Simulation summary

Compound, Space group, System, Theory, Result
tetragonal ZrSn2Se6, "I4/mmm, No. 139", -, r2SCAN+rVV10, net magnetic moment μ 0.0 μB/atom
triclinic Sr2SnC3, "P-1, No. 2", -, r2SCAN+rVV10, volume per atom 23 Å^3/atom
tetragonal TiRuO4, "I41/a, No. 88", -, r²SCAN, E_form -2.2 eV per atom
ZnAlPO, P1, -, r2SCAN+rVV10, E_form -1.5 eV per atom
NiFeAl2S5, Pnma, -, r2SCAN+rVV10, volume per atom 18 Å^3/atom
niningerite (MgS), -, -, derived from r2SCAN and from the RPA on formation and cohesion (on r2SCAN's orbitals), RPA formation energy minus that of the density functional -0.08 eV per atom
rhombohedral VO (100), "R-3m, No. 166", -, r²SCAN, surface energy σ 1.7 J/m2
trigonal ZrSi2N4, "P31, No. 144", -, r²SCAN, E_form -1.4 eV per atom
rhombohedral Sn2Ge2Sb5, "R-3m, No. 166", -, r2SCAN+rVV10, D_calc 6.56 g/cm3; ΔE vs. competing phases 107 meV/atom; E_coh per atom 3.13 eV per atom; total density of states (TDOS) at EF 0.47 per eV per atom
tetragonal BeSeO4, "I-4, No. 82", -, HSE, calculated smallest valence-to-conduction band separation at the same k-point 6.91 eV
cubic La4Nb6O19, "I23, No. 197", "double counting: following, bands: pbesol, kelvin: 600", "PBEsol+DMFT at 600 K, paramagnetic", "DMFT-calculated electronic gap of the paramagnet 0.0 eV; DMFT mass enhancement 1.32; DMFT electronic specific heat coefficient per formula unit 33.5 mJ/(mol K²); DMFT long-time local moment along one axis in the paramagnetic state, maximum over sites 0.22 μ_B; highest DMFT-calculated instantaneous local moment along the quantization axis 1.42 μ_B"
tetragonal Ti10Mn7C2, "I4/mmm, No. 139", -, r²SCAN, bulk modulus B0 114 GPa
monoclinic SrMn(CO3)2, "P21, No. 4", -, r2SCAN+U, D_calc 3.70 g/cm3; ΔE vs. competing phases 18 meV/atom
NiAs-type VTe, "P63/mmc, No. 194", -, r2SCAN+rVV10, energy difference ΔE = E(AFM) − E(FM) with both states in the same structure -218.3 meV per magnetic atom; change in the magnetic energy difference (antiparallel minus parallel) per 1% volume increase 8.22 meV per magnetic atom; ferromagnetic moment size normalised to that in the antiparallel configuration 1.02
rhombohedral BiFeO3, "R3c, No. 161", -, HSE, calculated Eg 3.5 eV
orthorhombic Cr2Ga3Si, "Fmmm, No. 69", -, r²SCAN, volume per atom 16 Å^3/atom
orthorhombic Ni2BO4, "Pnma, No. 62", -, r2SCAN+U, D_calc 5.21 g/cm3; ΔE vs. competing phases -12 meV/atom
trigonal Cu2ZnO2, "P-3m1, No. 164", -, r²SCAN, volume per atom 10 Å^3/atom
WOI2, P-1, -, r2SCAN+rVV10, D_calc 6.50 g/cm3; ΔE vs. competing phases 61 meV/atom; E_coh per atom 4.41 eV per atom; total density of states (TDOS) at EF 0.38 per eV per atom
triclinic ScAl4Bi4, "P1, No. 1", -, r2SCAN+rVV10, net magnetic moment μ 0.0 μB/atom
monoclinic GeRuO4, "P21/c, No. 14", -, r2SCAN+U, E_form -1.5 eV per atom
monoclinic Al2Te2S, "Cc, No. 9", -, r2SCAN+rVV10, E_form -0.7 eV per atom
orthorhombic ScZr3N5, "Cmcm, No. 63", no spin, r²SCAN, D_calc 5.81 g/cm3; E_coh per atom 6.84 eV per atom
orthorhombic Nb3Mn2FeSi3, "Amm2, No. 38", -, r2SCAN+rVV10, volume per atom 14 Å^3/atom